DFT (PBEsol) predicts that erbium incorporated on the zirconium sublattice in tetragonal zirconium germanate in I41/a (1 in 4) has a total spin magnetic moment of the cell of 4 μ_B and a maximum local spin moment of 3.074 μ_B. r2SCAN+D4 predicts that a neutral Ba vacancy in NaBa4CuC2O10 in I-42m (36-atom cell) has a total spin magnetic moment of the cell of 2 μ_B and a maximum local spin moment of 0.496 μ_B. GAM gives the neutral hydrogen interstitial in rhombohedral NaLa2FeO6 in R-3 (30-atom cell) a total spin magnetic moment of the cell of 8.001 μ_B and a maximum local spin moment of 2.500 μ_B. r2SCAN+rVV10 predicts that a neutral Ti vacancy in CaMg2Ti2O7 in Imm2 (24-atom cell) has a total spin magnetic moment of the cell of 4 μ_B and a maximum local spin moment of 0.903 μ_B.